First-principles data

Mo₂MgO₄ (No. 227) (bands: r2scan, kelvin: 600) was studied in r2SCAN+DMFT on the frontier bands at 600 K, where its instantaneous local moment along one axis by DMFT on the frontier bands equals 2.92 μB.
Within rev-vdW-DF2, GeTe₃ (No. 25) is found to have a net moment of 0.0 μB per atom.
Within r²SCAN, KSbO2 (C2/c) is found to have a net moment of 0.0 μB per atom.
Within r2SCAN+U, ScCrO₃ (scandium chromite) (No. 62) is found to have an energy of formation of -3.1 eV per atom.
Within r²SCAN, MoHf₃N₄ (No. 221) (nonmagnetic calculation) is found to have a density of 12.68 g/cm³, a cohesive energy of 6.96 eV/atom and a states at Fermi level of 0.544 per eV per atom.
La₂O (No. 227) was studied in r²SCAN, where its net moment equals 0.4 μB per atom.
OsNbTa₂ (No. 225) was studied in r²SCAN, where its density equals 16.08 g/cm³, its energy above competing phases equals 3 meV/atom, its cohesive energy equals 7.98 eV/atom and its states at Fermi level equals 0.45 per eV per atom.
BaAl4O7 (C2/c) was studied in diffusion Monte Carlo on cohesion (with LDA's fixed nodes, against r2SCAN), where its correction by diffusion Monte Carlo to the cohesive energy equals 0.03 eV per atom.
Na₃OI (No. 221) was studied in r²SCAN, where its volume equals 20 Å³ per atom.
Within r²SCAN, Ga₂MoTi₃(101̄0) (No. 164) is found to have a work function of 4.0 eV.
Fe₃MnNb₂ (No. 194) was studied in r²SCAN, where its shear modulus equals 91 GPa and its Young's modulus equals 230 GPa.
Within r2SCAN+U+rVV10, the (001) surface of MnVOF5·4H2O (P21) is found to have an ionization potential of 6.6 eV.